Compound; Symmetry; Case; Method; Remark; Result
L12 ScIr3; Pm-3m; -; PBEsol; -; "electronic density of states near the Fermi level (within about 0.2 eV) 1.016 states/eV per atom; mean magnitude of the group velocity on the Fermi surface 4.058 10⁵ m/s"
Mo₃TaV₂; Cmmm; -; PBEsol; -; "electronic density of states near the Fermi level (within about 0.2 eV) 0.668 states/eV per atom; G_VRH 79.64 GPa; Young's modulus (Voigt–Reuss–Hill average) 215.3 GPa; direction-averaged Drude plasma frequency 7.583 eV; (ρλ)_avg over directions 6.615 10⁻¹⁶ Ω m²; Poisson's ratio (Voigt–Reuss–Hill average) 0.352"
CuMg₂Zr; P4/mmm; -; HSE06; -; "electronic density of states near the Fermi level (within about 0.2 eV) 0.620 states/eV per atom; mean magnitude of the group velocity on the Fermi surface 5.571 10⁵ m/s"
mitrofanovite Pt₃Te₄; -; -; vdW-DF-C09; -; electronic density of states near the Fermi level (within about 0.2 eV) 0.436 states/eV per atom
Zr3Te4; R-3m; -; vdW-DF3-opt1; -; electronic density of states near the Fermi level (within about 0.2 eV) 0.655 states/eV per atom
ZrSi2Ge; I4/mmm; on the lattice of ZrGa2Ge; PBEsol; -; "electronic density of states near the Fermi level (within about 0.2 eV) 0.536 states/eV per atom; mean magnitude of the group velocity on the Fermi surface 5.610 10⁵ m/s; direction-averaged Drude plasma frequency 6.420 eV; unscreened plasma energy in the basal plane 6.668 eV; c-axis unscreened plasma energy 5.892 eV; (ρλ)_avg over directions 8.939 10⁻¹⁶ Ω m²"
CoGe₂; P6̄2m; -; r2SCAN+rVV10; -; "electronic density of states near the Fermi level (within about 0.2 eV) 0.588 states/eV per atom; max. atomic spin moment ms 1.041 μ_B"
Cu₅NiPt₂; I4/mmm; +2% biaxial strain in the (100) plane, other dimensions held; r2SCAN; doubtful: the average over energy may be far from the value at the Fermi level itself, and can even change the other way; electronic density of states near the Fermi level (within about 0.2 eV) 0.680 states/eV per atom
Fe₂MnNi; I4/mmm; -1% biaxial strain in the (001) plane; r2SCAN; doubtful: it relaxed to a cell whose proportions differ from the given one's by over 8%; "electronic density of states near the Fermi level (within about 0.2 eV) 0.713 states/eV per atom; mean magnitude of the group velocity on the Fermi surface 3.836 10⁵ m/s; spin polarization P close to the Fermi level -49.45 %; max. atomic spin moment ms 3.517 μ_B; E_strain 1.951 meV per atom; ⟨σ∥⟩ (tension positive) -2.521 GPa"
Ga₂PdS₄; C2/m; on the lattice of FeGa2S4; LDA; -; electronic density of states near the Fermi level (within about 0.2 eV) 0.482 states/eV per atom
PdPtTa₂; Cmmm; +1.5% biaxial strain in the (001) plane, other dimensions held; optB88-vdW; -; "electronic density of states near the Fermi level (within about 0.2 eV) 0.695 states/eV per atom; mean magnitude of the group velocity on the Fermi surface 5.108 10⁵ m/s; ⟨σ∥⟩ (tension positive) 7.685 GPa"
MoNiAl2; Fm-3m; +3% biaxial strain in the (001) plane; r2SCAN; -; "electronic density of states near the Fermi level (within about 0.2 eV) 0.844 states/eV per atom; mean magnitude of the group velocity on the Fermi surface 3.681 10⁵ m/s; direction-averaged Drude plasma frequency 5.416 eV; unscreened plasma energy in the basal plane 5.567 eV; c-axis unscreened plasma energy 5.099 eV; (ρλ)_avg over directions 7.352 10⁻¹⁶ Ω m²"
HfW2NbSi4; Pmm2; -; MS1; -; electronic density of states near the Fermi level (within about 0.2 eV) 0.489 states/eV per atom
Mn2C; I4/mcm; on the lattice of Mn2B; PBEsol; -; "electronic density of states near the Fermi level (within about 0.2 eV) 1.182 states/eV per atom; spin polarization P close to the Fermi level 31.49 %; max. atomic spin moment ms 0.534 μ_B"
BaCuZn; P6̄m2; on the lattice of BaAuCu; r2SCAN+D3(BJ)-ATM; -; "electronic density of states near the Fermi level (within about 0.2 eV) 0.667 states/eV per atom; mean magnitude of the group velocity on the Fermi surface 5.335 10⁵ m/s; direction-averaged Drude plasma frequency 4.990 eV; unscreened plasma energy in the basal plane 5.308 eV; (ρλ)_avg over directions 13.09 10⁻¹⁶ Ω m²; resistivity–mean free path product in the basal plane 12.34 10⁻¹⁶ Ω m²"
Eu2Cu2SiGe; P-6m2; -; r2SCAN; -; "electronic density of states near the Fermi level (within about 0.2 eV) 1.758 states/eV per atom; spin polarization P close to the Fermi level 74.09 %; G_VRH 37.42 GPa; Young's modulus (Voigt–Reuss–Hill average) 94.88 GPa; C11 138.4 GPa; C12 56.74 GPa"